Simulation summary

C14H8Se2 (P21/c)
functional: GW (G0W0@r2SCAN)
calculated bandgap: 4.17 eV

LaCoGe3 (I4mm)
functional: hybrid DFT (HSE06)
calculated bandgap: 0.00 eV
expt.: band gap 0 eV (a metal, no gap)

rhombohedral InAlMgSiO6 (#146)
functional: BEEF-vdW
calculated bandgap: 3.41 eV

orthorhombic SnCl2 (#62), in the SnBr2 lattice
functional: HSE12s
calculated bandgap: 3.63 eV
expt.: unstrained SnCl2 (Pnma): band gap 3.9 eV

Fe2Co2Cu5Au3 (Cm)
functional: optB88-vdW
calculated bandgap: 0.00 eV

monoclinic VAgO3 (#12), in the AgTaO3 lattice
functional: PBE0
calculated bandgap: 3.47 eV

HfZrMo4O16 (Pm), +0.8% biaxial strain in the (001) plane
functional: DFT-PBEsol
calculated bandgap: 3.21 eV

LiAg2NbSe4 (P-42m)
functional: DD-r2SCANH
calculated bandgap: 2.46 eV